First-principles data

Q: What does DFT (r2SCAN) give for Pd5ZnSb [P4/mmm]?
A: The mass density is 10.33 g/cc, the nearest-neighbor distance averaged over all atoms is 2.675 Å, the cell length a is 4.001 Å, the cell parameter along the c axis is 7.223 Å and the average nearest-neighbor distance at the 12-coordinate Zn site is 2.772 Å.

Q: What does r2SCAN+SOC give for Y<sub>3</sub>Cd<sub>4</sub>Al<sub>2</sub> [#12]?
A: The calculated bandgap energy is 0.00 eV.

Q: What does TPSS give for LaLuAl2O6 [P4/mmm]?
A: The calculated bandgap energy is 3.24 eV.

Q: What does optB88-vdW give for SrPb<sub>3</sub>Ti<sub>4</sub>O<sub>12</sub> [#38]?
A: The calculated direct gap E<sub>g</sub>,dir is 1.888 eV.

Q: What does PBEsol+DMFT give for MgCoPt2B [P4/mmm]?
A: The largest lasting magnetic moment of any d shell in the paramagnetic regime is 0.383 Bohr magnetons, the max. d-shell μ<sub>inst</sub> is 1.415 Bohr magnetons and the quasiparticle mass enhancement 1/Z is 1.535.

Task: estimate the hybrid DFT (HSE06) result for Sc<sub>2</sub>Ti<sub>2</sub>BiSb [#107].
Answer: elastic stiffness constant C<sub>33</sub> 174.6 GPa, elastic stiffness constant C<sub>44</sub> 49.87 GPa, ν (Hill average) 0.278, longitudinal wave speed c<sub>L</sub> in a polycrystal 4.842 km/s, v<sub>t</sub> (polycrystal) 2.685 km/s and Debye characteristic temperature from elastic data 321.1 K

Q: What does DFT (r2SCAN) give for LaPdCuZn [#160] (biaxially strained by -0.5% in the (0001) plane)?
A: The D(E) averaged from about 0.2 eV below to about 0.2 eV above E<sub>F</sub> is 0.582 states/eV per atom, the average Fermi velocity is 5.153 10⁵ m/s, the strain energy per atom is 0.451 meV/atom and the average in-plane normal stress (+ tensile, − compressive) is -0.650 GPa.

Q: What does DFT-PBEsol give for CoNi<sub>2</sub>CuSn<sub>4</sub> [#156]?
A: The D(E) averaged from about 0.2 eV below to about 0.2 eV above E<sub>F</sub> is 0.585 states/eV per atom.

Task: estimate the HSE06+D3(BJ) result for GeSnS<sub>2</sub>Te<sub>2</sub> [#164] (remark: doubtful: it includes the strain energy of another functional's geometry).
Answer: ΔE<sub>f</sub> -0.23 eV/atom

Q: What does rev-vdW-DF2 give for Al<sub>2</sub>PN [#38]?
A: The volume is 15.2 Å^3/atom.

Task: estimate the hybrid DFT (HSE06) result for Hf2SiGeO8 [Pmma].
Answer: mass density 7.766 g/cc, nearest-neighbor distance averaged over all atoms 1.884 Å and lattice parameter b 2.993 Å

Q: What does HSEsol give for PtSbSe [#198]?
A: The D(E) averaged from about 0.4 eV below to about 0.4 eV above E<sub>F</sub> is 0.333 states/eV per atom.

Q: What does hybrid DFT (HSE06) give for Mg2MoO5 [Cmcm] (at 15 GPa)?
A: The energy at which optical absorption first reaches 10 per micrometre is 4.248 eV, the R(589 nm) is 15.28 %, the index of refraction n for 589 nm light is 2.284, the k at 589 nm is 0.000, the index of refraction n for 193 nm light is 1.321 and the k at 193 nm is 1.253.

Task: estimate the PBEsol+DMFT result for CrAl [#227].
Answer: largest lasting magnetic moment of any d shell in the paramagnetic regime 0.151 Bohr magnetons, max. d-shell μ<sub>inst</sub> 1.991 Bohr magnetons and quasiparticle mass enhancement 1/Z 1.299

Q: What does HISS give for Cu<sub>3</sub>Ag [#25]?
A: The D(E) averaged from about 0.2 eV below to about 0.2 eV above E<sub>F</sub> is 0.220 states/eV per atom.

Q: What does hybrid DFT (HSE06) give for Al2W3O12 [Pbcn]?
A: The calculated direct gap E<sub>g</sub>,dir is 6.194 eV.